crystal, system, method, remark, shortest interatomic distance from Co [Å]
additional cobalt atom in the amorphous Ga2O3 matrix, "charge +2 e, most stable site in each amorphous cell, cell-averaged", r2SCAN, this method missed its lab check; a learned potential made the glass, 1.84